First-principles data

compound & symmetry & case & method & remark & calculated Eg^dir [eV] & experimental value \\
\hline
C9H5N & P-1, no. 2 & at a pressure of 1 GPa & HSE06+D3(BJ) & - & 3.817 & - \\
CsSbN2 & Fd-3m & at 1 GPa & GGA-PBEsol & doubtful: the gap is so narrow that the bands may be crossed or inverted & 0.052 & - \\
Cs2AgAuCl5F & Fmm2, no. 42 & - & ωB97X & - & 6.627 & - \\
C20H18 & C2, no. 5 & - & DSH & - & 5.644 & - \\
TeSe3O & P1, no. 1 & +4.5% [010] uniaxial strain & B3PW91 & - & 2.303 & - \\
Ge4Sn2Te3Se3 & C2/m, no. 12 & - & HSE & - & 0.450 & - \\
Bi2Te3 & P-3m1 & -1% biaxial strain in the (0001) plane & rev-vdW-DF2 & - & 0.600 & unstrained Bi2Te3 (R-3m): smallest direct gap 0.18 eV \\
ordered Ga0.6Al0.4P0.6As0.4 & R3m, no. 160 & - & HSE & - & 2.156 & - \\
HfHgS2 & R-3m, no. 166 & - & r2SCAN+rVV10 & - & 0.441 & - \\
Ga3Al3As4Sb2 & P3m1, no. 156 & - & HSE & - & 0.588 & - \\
K2TaNbO6 & Imm2 & - & DFT-LDA & - & 2.093 & - \\
ordered In0.4Al0.6P0.2As0.8 & Imm2, no. 44 & (001)-plane biaxial strain: +3% & GW (G₀W₀@HSE06) & - & 1.853 & - \\
F & R-3m, no. 166 & - & DD-RSH-CAM & - & 14.15 & - \\
Mg2Cd3S4Se & Imm2 & - & r²SCAN & - & 2.132 & - \\
InScZnO4 & R3m, no. 160 & (0001)-plane biaxial strain: +1% & optB86b-vdW & - & 1.812 & - \\
C8H6O2 & P21/c, no. 14 & - & r2SCAN+D3(BJ)-ATM & - & 2.947 & - \\